DFT results

crystal, symmetry, system, theory, remark, result
S₂V, -, two-dimensional crystal, DFT-PBEsol, -, N(E) within ~0.4 eV of EF 0.544 states/eV per atom; DOS spin polarization near EF -3.61 %; maximum atom-resolved spin moment 0.657 Bohr magnetons
cubic Ge₃Y₄, I-43d, "As on the Ge site, 8.33% As-doped", optB86b-vdW, -, N(E) within ~0.4 eV of EF 0.554 states/eV per atom
TaTi3Si4, Pmmm, -, DFT (LDA), -, N(E) within ~0.4 eV of EF 0.585 states/eV per atom
Ti2Ag, I4/mmm, "neutral N interstitial, under +2% of biaxial strain in the (001) plane, 27-atom cell", DFT-r2SCAN, -, N(E) within ~0.4 eV of EF 0.611 states/eV per atom
Hf8C5, R-3m, "neutral C vacancy (site 3 of 3), 26-atom cell", DFT-PBE, -, N(E) within ~0.4 eV of EF 0.467 states/eV per atom
hexagonal MoNbSe₄, P-6m2, "Bi on the Mo site, substitution level 1/4", DFT (LDA), -, N(E) within ~0.4 eV of EF 0.623 states/eV per atom
C15 HfZn₂, -, "Sc on the Hf site, substitution level 1/8", DFT (LDA), doubtful, N(E) within ~0.4 eV of EF 0.911 states/eV per atom
trigonal Bi₂Se, P-3m1, "Cl on the Se site (6-fold site), substitution level 1/12", DFT-PBEsol, -, N(E) within ~0.4 eV of EF 0.454 states/eV per atom
orthorhombic CGeSi₂, Pmn2₁, -, DFT-PBEsol, -, N(E) within ~0.4 eV of EF 0.063 states/eV per atom
cubic AgAuCd₂, Fm-3m, "Zn on the Au site, 12.5% Zn-doped", DFT-r2SCAN, -, N(E) within ~0.4 eV of EF 0.252 states/eV per atom
BaMo6S8, R-3, -, DFT-PBEsol, -, N(E) within ~0.4 eV of EF 0.550 states/eV per atom
hexagonal CN₂Nb₂V, P-6m2, -, DFT-PBEsol, -, N(E) within ~0.4 eV of EF 0.419 states/eV per atom
TiNi3-type Pd₃Th, P6₃/mmc, -, rSCAN, -, N(E) within ~0.4 eV of EF 0.211 states/eV per atom
Ag3Sb, Pmm2, "Mg substituting for Ag (site 3 of 3), 4.17% Mg", DFT-PBEsol, -, N(E) within ~0.4 eV of EF 0.286 states/eV per atom
monoclinic Pt₃Si₄Ti, Pm, "Zn on the Si site (site 2 of 4), substitution level 1/16", r²SCAN+SOC, -, N(E) within ~0.4 eV of EF 0.425 states/eV per atom
rhombohedral C₂CrTi, R-3m, "neutral vacant Ti site, calculated in a cell of 28 atoms", DFT-PBEsol, -, N(E) within ~0.4 eV of EF 0.490 states/eV per atom; total magnetic moment per cell 0.003 Bohr magnetons; maximum atom-resolved spin moment 0.003 Bohr magnetons